Calculated properties

* Ca2LaRuO6 (#2): r2SCAN meta-GGA electron mass (at 10° from [11−1]) 1.1 m_e, electron mass (at 10° from [111]) 1.5 m_e
* KPrGeSe4 (#4): r2SCAN+rVV10 electron mass (along b) 0.51 m_e, electron mass (at 5° from a) 1.8 m_e, electron mass (at 5° from the normal to the ab plane) 20 m_e
* Li2FeO3 (C2): r2SCAN+U electron mass (along b) 7.4 m_e, electron mass (at 4° from [101]) 8.6 m_e, electron mass (at 4° from [10−1]) 14 m_e
* Rb3Tl(SeO4)2 (#164): r2SCAN meta-GGA electron mass (in the ab plane) 0.47 m_e, electron mass (along c) 1.0 m_e
* Rb3MnSc2S6 (#12): r2SCAN meta-GGA electron mass (at 9° from the normal to the bc plane) 14 m_e, electron mass (along b) 21 m_e, electron mass (at 9° from c) 33 m_e
* MgV2O4 (#2): r2SCAN+U electron mass (at 20° from [011]) 2.4 m_e, electron mass (at 21° from a) 3.5 m_e, electron mass (at 14° from [101]) 6.1 m_e
* Li2HgMnBr6 (R3): r2SCAN+U+rVV10 electron mass (in the ab plane) 0.51 m_e, electron mass (along c) 0.54 m_e
* C13H16I2N4O (#2): r2SCAN+rVV10 electron mass (at 4° from c) 2.9 m_e, electron mass (along [1−10]) 5.6 m_e, electron mass (at 25° from [110]) 43 m_e
* CaSeF6 (#148): r2SCAN meta-GGA electron mass (in the ab plane) 2.5 m_e, electron mass (along c) 2.2 m_e
* Ra2PtH6 (#64): r2SCAN meta-GGA electron mass (along c) 0.31 m_e, electron mass (along b) 0.52 m_e, electron mass (along a) 0.78 m_e
* Cs4Au2BiSb (#38): r2SCAN+rVV10 electron mass (along c) 0.44 m_e, electron mass (along a) 0.86 m_e, electron mass (along b) 1.4 m_e
* C20H24Cd2Cl4N2O4 (#2): r2SCAN+rVV10 electron mass (at 6° from the normal to the ac plane) 5.8 m_e, electron mass (at 15° from c) 11 m_e, electron mass (at 17° from the normal to the bc plane) 28 m_e